Calculated properties

crystalline Si(110) with a nitrided SiO₂ overlayer, Si atom (bonded to 4 Si at 2.36 Å; 8.6 Å into the Si from the interface) in a stack by PBEsol ΔSCF on HSE06 geometries (remark: atoms' shifts narrowly missed their lab check; one small model of the interface; the frozen core made Si's shifts 12% too large in test molecules) => ΔE_B(Si 2p) referenced to the average line position inside the silicon 0.01 eV, ΔE_B(Si 2p, initial state) relative to the Si interior mean 0.01 eV, total minus initial-state Si 2p core-level shift (both relative to the mean line inside the Si) 0.00 eV